DFT results

r2SCAN meta-GGA gives K2Cu2Pt3S8 (No. 12) a magnetic moment per atom of 0.00 μB/atom.
HSE06 hybrid DFT predicts that ordered Hf0.5Ti0.5O2 (No. 18) has a magnetic moment per atom of 0.00 μB/atom.
r2SCAN+rVV10 gives MgGa2SnAs4 (No. 121) a magnetic moment per atom of 0.00 μB/atom.
r2SCAN meta-GGA predicts that Hf7B10N2 (R-3m) has a magnetic moment per atom of 0.00 μB/atom.